Calculated properties

r2SCAN predicts that BaGdSb (I4/mmm, tetragonal) has a ΔE_f of -1.1 eV atom⁻¹.
PBE0 predicts that CaHf4N6 (Cmcm, orthorhombic) has a ΔE_f of -1.7 eV atom⁻¹.
r2SCAN gives MgAuSb (F-43m, cubic) a ΔE_f of -0.5 eV atom⁻¹.
r2SCAN+rVV10 predicts that CdBiAs (P1, triclinic) has a ΔE_f of 0.1 eV atom⁻¹.
r2SCAN gives CuZn2GaS4 (I-4) a ΔE_f of -0.8 eV atom⁻¹.
r2SCAN predicts that PtGeSe (Pca21, orthorhombic) has a ΔE_f of -0.6 eV atom⁻¹.
HSE06 predicts that Ba3Nb4O12 (Im-3m) has a ΔE_f of -2.9 eV atom⁻¹.
r2SCAN+U predicts that Ag2ZnMnO4 (P2/c) has a ΔE_f of -1.3 eV atom⁻¹.
r2SCAN predicts that La2Zn3Ge6 (Cmcm) has a ΔE_f of -0.5 eV atom⁻¹.
r2SCAN gives SrPbTi2O6 (Amm2, orthorhombic) a ΔE_f of -3.0 eV atom⁻¹.
r2SCAN predicts that Sr3CoN3 (P63/m, hexagonal) has a ΔE_f of -0.7 eV atom⁻¹.
r2SCAN+U gives Ca6YMn(BO3)6 (P-1) a ΔE_f of -3.1 eV atom⁻¹.
r2SCAN gives SrGa2(SeO3)4 (P-1, triclinic) a ΔE_f of -1.5 eV atom⁻¹.
r2SCAN predicts that Zr4AlN2 (Cmcm, orthorhombic) has a ΔE_f of -1.3 eV atom⁻¹.
r2SCAN gives Mg2RuSn (F-43m, cubic) a ΔE_f of 0.0 eV atom⁻¹.
r2SCAN+rVV10 gives TlRhTe2 (P-3m1) a ΔE_f of -0.4 eV atom⁻¹.